PBE0 gives Mg6SeTe5 [R3, #146] a lowest optical phonon at the zone centre (negative if imaginary) of 43.44 cm⁻¹.